{"compound": "CsZnInP2", "space_group": "C2/m", "method": "LDA", "mean electron mass [m_e]": 0.32}
{"compound": "CuAlSeTe", "space_group": "Cc", "method": "HISS", "mean electron mass [m_e]": 0.16}